Computed values

| crystal | space group | method | result |
|---|---|---|---|
| C₇H₅AgN₄ | P2₁/c | r2SCAN + SOC | spin-orbit-induced spin splitting in the valence band 0.00 meV; valence-band linear Rashba/Dresselhaus spin-splitting coefficient 0.00 eV Å; CB spin splitting 0.00 meV; SOC-induced spin-splitting parameter α (conduction band) 0.00 eV Å |
| TaSb3O8 | Pc | r2SCAN + SOC | spin-orbit-induced spin splitting in the valence band 2 meV; CB spin splitting 0.00 meV; SOC-induced spin-splitting parameter α (conduction band) 0.08 eV Å |
| Cs₃ScSe₃ | C2/m | r2SCAN + SOC | spin-orbit-induced spin splitting in the valence band 0.00 meV; valence-band linear Rashba/Dresselhaus spin-splitting coefficient 0.00 eV Å; CB spin splitting 0.00 meV; SOC-induced spin-splitting parameter α (conduction band) 0.00 eV Å |
| orthorhombic NaClO4 | Cmcm | r2SCAN + SOC | spin-orbit-induced spin splitting in the valence band 0.00 meV; valence-band linear Rashba/Dresselhaus spin-splitting coefficient 0.00 eV Å; CB spin splitting 0.00 meV; SOC-induced spin-splitting parameter α (conduction band) 0.00 eV Å |
| AgS2 | C2/m | r2SCAN + SOC | spin-orbit-induced spin splitting in the valence band 0.00 meV; valence-band linear Rashba/Dresselhaus spin-splitting coefficient 0.00 eV Å; CB spin splitting 0.00 meV; SOC-induced spin-splitting parameter α (conduction band) 0.00 eV Å |
| Sr₂Bi₂O₅ | P2₁/m | r2SCAN + SOC | spin-orbit-induced spin splitting in the valence band 0.00 meV; valence-band linear Rashba/Dresselhaus spin-splitting coefficient 0.00 eV Å; CB spin splitting 0.00 meV; SOC-induced spin-splitting parameter α (conduction band) 0.00 eV Å |
| NaBaYCl₆ | P3̄1c | r2SCAN + SOC | spin-orbit-induced spin splitting in the valence band 0.00 meV; valence-band linear Rashba/Dresselhaus spin-splitting coefficient 0.00 eV Å; CB spin splitting 0.00 meV; SOC-induced spin-splitting parameter α (conduction band) 0.00 eV Å |
| La₃AgGeS₇ | P6₃ | r2SCAN + SOC | spin-orbit-induced spin splitting in the valence band 30 meV; CB spin splitting 0.00 meV |
| C8H8N2Br2 | C2/m | r2SCAN + SOC | spin-orbit-induced spin splitting in the valence band 0.00 meV; valence-band linear Rashba/Dresselhaus spin-splitting coefficient 0.00 eV Å; CB spin splitting 0.00 meV; SOC-induced spin-splitting parameter α (conduction band) 0.00 eV Å |
| Cs2PbCdF6 | Fm-3m | r2SCAN + SOC | spin-orbit-induced spin splitting in the valence band 0.00 meV; valence-band linear Rashba/Dresselhaus spin-splitting coefficient 0.00 eV Å; CB spin splitting 0.00 meV; SOC-induced spin-splitting parameter α (conduction band) 0.00 eV Å |
| Rb₂K₃InI₆ | C2/m | r2SCAN + SOC | spin-orbit-induced spin splitting in the valence band 0.00 meV; valence-band linear Rashba/Dresselhaus spin-splitting coefficient 0.00 eV Å; CB spin splitting 0.00 meV; SOC-induced spin-splitting parameter α (conduction band) 0.00 eV Å |
| Tl2SiSeS2 | P-1 | r2SCAN + SOC | spin-orbit-induced spin splitting in the valence band 0.00 meV; valence-band linear Rashba/Dresselhaus spin-splitting coefficient 0.00 eV Å; CB spin splitting 0.00 meV; SOC-induced spin-splitting parameter α (conduction band) 0.00 eV Å |
| trichlorobiphenyl (C₁₂H₇Cl₃) | P1̄ | r2SCAN + SOC | spin-orbit-induced spin splitting in the valence band 0.00 meV; valence-band linear Rashba/Dresselhaus spin-splitting coefficient 0.00 eV Å; CB spin splitting 0.00 meV; SOC-induced spin-splitting parameter α (conduction band) 0.00 eV Å |
| Ca₄AsSe₂Cl | I4/mmm | r2SCAN + SOC | spin-orbit-induced spin splitting in the valence band 0.00 meV; valence-band linear Rashba/Dresselhaus spin-splitting coefficient 0.00 eV Å; CB spin splitting 0.00 meV; SOC-induced spin-splitting parameter α (conduction band) 0.00 eV Å |
| C6H5AgN2O2S | P21/c | r2SCAN + SOC | spin-orbit-induced spin splitting in the valence band 0.00 meV; valence-band linear Rashba/Dresselhaus spin-splitting coefficient 0.00 eV Å; CB spin splitting 0.00 meV; SOC-induced spin-splitting parameter α (conduction band) 0.00 eV Å |
| WTe₃O₁₂ | P2 | r2SCAN + SOC | spin-orbit-induced spin splitting in the valence band 0.00 meV; CB spin splitting 0.00 meV; SOC-induced spin-splitting parameter α (conduction band) 0.09 eV Å |